Computed values

Calculations on Au$_{4}$Pd$_{4}$Sb in I4/mmm with DFT-PBEsol yield a density of 15.16 g/cm³, an energy above competing phases of 55 meV/atom and a states at Fermi level of 0.35 per eV per atom.
With DFT (r2SCAN), we obtain for Au$_{2}$LiGe in Fm$\bar{3}$m a density of 12.02 g/cm³, an energy above competing phases of 68 meV/atom, a cohesive energy of 3.33 eV/atom and a states at Fermi level of 0.21 per eV per atom.
Calculations on HgCsF$_{4}$ in C2/c with r2SCAN+rVV10 yield a density of 5.93 g/cm³, an energy above competing phases of 5 meV/atom and a cohesive energy of 2.78 eV/atom.
With DFT (r2SCAN), we obtain for Mn$_{3}$WB$_{4}$ in Amm2 a density of 8.92 g/cm³, an energy above competing phases of 28 meV/atom, a cohesive energy of 5.73 eV/atom and a states at Fermi level of 0.27 per eV per atom.
Calculations on K2AuAl3Te6 in Ibam with DFT (r2SCAN) yield a density of 4.79 g/cm³, an energy above competing phases of 57 meV/atom and a cohesive energy of 3.18 eV/atom.
Calculations on MgGe$_{2}$B$_{12}$ in C2/m with r2SCAN+rVV10 yield a density of 3.45 g/cm³, an energy above competing phases of 2 meV/atom and a cohesive energy of 5.80 eV/atom.
Calculations on Nb$_{3}$TeIBr$_{3}$Cl$_{3}$ in P3m1 with r2SCAN+rVV10 yield a density of 4.92 g/cm³, an energy above competing phases of 37 meV/atom and a cohesive energy of 4.16 eV/atom.
With DFT (r2SCAN), we obtain for Ag2BiZn2GaTe2O12 in I41/acd a density of 6.95 g/cm³, an energy above competing phases of 50 meV/atom and a cohesive energy of 3.84 eV/atom.